First-principles data

[RPBE] Pd2GeSi in P21, (100) surface, 9.9 Å film (remark: doubtful: it includes the strain energy of another functional's geometry): surface energy σ = 0.4 J/m^2
[DFT-PBE] Mg2Si in Fm-3m, (110) surface, 8.9 Å film (remark: doubtful: it includes the strain energy of another functional's geometry): surface energy σ = 0.8 J/m^2
[MACE-MPA-0 (machine-learned potential)] rocksalt MgS in Fm-3m, (001) facet, 15.5 Å film: surface energy σ = 0.4 J/m^2
[r2SCAN+D3(BJ)] Ga2 Ge1 O7 Si1 in Cm, (010) facet, 12.2 Å film: surface energy σ = 1.7 J/m^2